DFT results

Formula  Symmetry  System  Functional  Surface energy [J m⁻²]
Ni₁₀Ta₂PoTeSe₂  Amm2  (001) slab, treated as non-magnetic  r2SCAN+rVV10  0.27
Ge3Si5  Pmma  (110) surface  r2SCAN+rVV10  1.49
GaCo₃Zr₂  P6₃/mmc  (112̄3) slab, treated as non-magnetic  DFT (PBEsol)  2.34
Mg2HgS3  Cmc21  (110) surface  r2SCAN+rVV10  0.54